{"compound": "thermal (non-plasma) ALD of nickel on Ni(111): Ni(Me-amd)2 followed by H2", "system": "doses: 10 Pa for 2 s then 100 Pa for 10 s, with 5 s purges, Me-amd: N,N'-dimethylacetamidinate", "method": "a mean-field microkinetic model on optB88-vdW//rev-vdW-DF2 (worse than guessing on published processes)", "remark": "this model missed its lab check; the model has no sink for the precursor's carbon, so any that stays limits growth; no growth of Ni; that may be false, as this functional puts deposition too far uphill", "net Ni atom uptake per ALD cycle at 100 °C [atoms/nm²]": 0.00, "net Ni atom uptake per ALD cycle at 200 °C [atoms/nm²]": 0.00}